| Crystal | Symmetry | System | Functional | Average nearest-neighbour interatomic distance [Å] | Geometric slab thickness excluding atomic radii [Å] | Smallest interatomic separation [Å] |
|---|---|---|---|---|---|---|
| GdSb | Fm-3m | (001) surface, 9.2 Å film | DFT (LDA) | 3.022 | 6.260 | 2.981 |
| Zr2O2STe | No. 4 | (100) face, 17.4-Å-thick slab | DFT (LDA) | 2.253 | 16.67 | 1.904 |